DFT (PBE) predicts that the O$_{P}$ defect in 2H-AlP (1 out of 18) has a lattice constant a of 3.853 Å, a unit-cell edge length c of 6.301 Å, a mean dopant-site bond length (CN = 4) of 2.097 Å and a ΔV/V (per-atom volumes) of -2.938 %.